Computed values

* Fe2Co3Ga (Cmmm): PBEsol+DMFT largest lasting moment of a d shell in the paramagnet 2.458 μB, largest instantaneous moment of a d shell 2.700 μB
* Ru₄IrCo (#156), -2.4% uniaxial strain along [11-20]: PBEsol+DMFT largest lasting moment of a d shell in the paramagnet 0.532 μB, largest instantaneous moment of a d shell 1.583 μB, mass enhancement of the quasiparticles 1.454
* CsCl-type CoSi (Pm-3m): PBEsol+DMFT largest lasting moment of a d shell in the paramagnet 0.263 μB, largest instantaneous moment of a d shell 1.315 μB, mass enhancement of the quasiparticles 1.453
* Ti₃IrCo₂ (#164): PBEsol+DMFT largest lasting moment of a d shell in the paramagnet 0.784 μB, largest instantaneous moment of a d shell 1.619 μB, mass enhancement of the quasiparticles 1.861
* Mn₂FeAs (#216), +2% biaxial strain in the (110) plane: PBEsol+DMFT largest lasting moment of a d shell in the paramagnet 2.829 μB, largest instantaneous moment of a d shell 3.123 μB
* 2H-vanadium ditelluride (#194): PBEsol+DMFT largest lasting moment of a d shell in the paramagnet 0.801 μB, largest instantaneous moment of a d shell 2.016 μB, mass enhancement of the quasiparticles 1.834
* beta-nickel(II) pyrophosphate: PBEsol+DMFT largest lasting moment of a d shell in the paramagnet 1.899 μB, largest instantaneous moment of a d shell 1.926 μB
* γ-Nb₄N₃, -0.75% uniaxial strain along [110]: PBEsol+DMFT largest lasting moment of a d shell in the paramagnet 0.088 μB, largest instantaneous moment of a d shell 1.630 μB, mass enhancement of the quasiparticles 1.102
* LiLuNiGe (F-43m): PBEsol+DMFT largest lasting moment of a d shell in the paramagnet 0.000 μB, largest instantaneous moment of a d shell 0.988 μB
* Ag₂FeSe₂O₆ (#166): PBEsol+DMFT (remark: not the ground state) largest lasting moment of a d shell in the paramagnet 3.835 μB, largest instantaneous moment of a d shell 3.862 μB
* TiTa₂SnC₄ (#160): PBEsol+DMFT largest lasting moment of a d shell in the paramagnet 0.039 μB, largest instantaneous moment of a d shell 1.481 μB, mass enhancement of the quasiparticles 1.018
* Hf₃FeIr₂ (#123), -2.4% biaxial strain in the (001) plane: PBEsol+DMFT largest lasting moment of a d shell in the paramagnet 0.722 μB, largest instantaneous moment of a d shell 1.799 μB, mass enhancement of the quasiparticles 1.470
* NiPtSe₂ (#58): PBEsol+DMFT largest lasting moment of a d shell in the paramagnet 0.186 μB, largest instantaneous moment of a d shell 1.034 μB, mass enhancement of the quasiparticles 1.366
* Hf₃V₂O₁₀ (#166): PBEsol+DMFT largest lasting moment of a d shell in the paramagnet 1.032 μB, largest instantaneous moment of a d shell 1.555 μB
* Sr3NiO4 (R-3c): PBEsol+DMFT largest lasting moment of a d shell in the paramagnet 1.871 μB, largest instantaneous moment of a d shell 1.914 μB
* diiron silicide (Fe₂Si) (#164), -0.8% uniaxial strain along [0001]: PBEsol+DMFT largest lasting moment of a d shell in the paramagnet 2.296 μB, largest instantaneous moment of a d shell 2.569 μB
* CrPt₂Cd (#123), +2.4% uniaxial strain along [110], other dimensions held: PBEsol+DMFT largest lasting moment of a d shell in the paramagnet 3.623 μB, largest instantaneous moment of a d shell 3.838 μB
* Ti₃MoSe₆ (#148): PBEsol+DMFT largest lasting moment of a d shell in the paramagnet 1.341 μB, largest instantaneous moment of a d shell 2.112 μB
* VGaSe₂ (#166): PBEsol+DMFT largest lasting moment of a d shell in the paramagnet 0.540 μB, largest instantaneous moment of a d shell 1.986 μB, mass enhancement of the quasiparticles 1.462
* LaNi₄Pb (#65): PBEsol+DMFT largest lasting moment of a d shell in the paramagnet 0.118 μB, largest instantaneous moment of a d shell 1.010 μB, mass enhancement of the quasiparticles 1.518
* NbSeS (#166): PBEsol+DMFT largest lasting moment of a d shell in the paramagnet 0.159 μB, largest instantaneous moment of a d shell 1.707 μB, mass enhancement of the quasiparticles 1.120
* Co₆PtPd (#123), +1.2% uniaxial strain along [110]: PBEsol+DMFT largest lasting moment of a d shell in the paramagnet 1.206 μB, largest instantaneous moment of a d shell 1.752 μB, mass enhancement of the quasiparticles 2.824
* MnAu₅Ag₂ (#139): PBEsol+DMFT largest lasting moment of a d shell in the paramagnet 3.906 μB, largest instantaneous moment of a d shell 3.985 μB
* TiAuAg (#107): PBEsol+DMFT largest lasting moment of a d shell in the paramagnet 0.497 μB, largest instantaneous moment of a d shell 1.726 μB, mass enhancement of the quasiparticles 1.589
* Mn₂FeGa₃ (#123): PBEsol+DMFT largest lasting moment of a d shell in the paramagnet 2.752 μB, largest instantaneous moment of a d shell 3.107 μB
* Co₃Al₂ (#166): PBEsol+DMFT largest lasting moment of a d shell in the paramagnet 0.454 μB, largest instantaneous moment of a d shell 1.449 μB, mass enhancement of the quasiparticles 1.790
* Ru4FeAl3 (P4/mmm), -2.25% uniaxial strain along [001], other dimensions held: PBEsol+DMFT largest lasting moment of a d shell in the paramagnet 2.270 μB, largest instantaneous moment of a d shell 2.597 μB, mass enhancement of the quasiparticles 1.619
* YFe₂S₆ (#162): PBEsol+DMFT largest lasting moment of a d shell in the paramagnet 0.356 μB, largest instantaneous moment of a d shell 1.677 μB, mass enhancement of the quasiparticles 1.380
* LaCoAl₄ (#63): PBEsol+DMFT largest lasting moment of a d shell in the paramagnet 0.084 μB, largest instantaneous moment of a d shell 1.328 μB, mass enhancement of the quasiparticles 1.129
* Ni2B (P63/mmc): PBEsol+DMFT largest lasting moment of a d shell in the paramagnet 0.073 μB, largest instantaneous moment of a d shell 1.041 μB, mass enhancement of the quasiparticles 1.289
* VRe₈ (#139): PBEsol+DMFT largest lasting moment of a d shell in the paramagnet 0.128 μB, largest instantaneous moment of a d shell 1.737 μB, mass enhancement of the quasiparticles 1.030
* CsRbNiC2 (P-6m2), on the lattice of CsRbPtC2: PBEsol+DMFT largest lasting moment of a d shell in the paramagnet 0.000 μB, largest instantaneous moment of a d shell 0.910 μB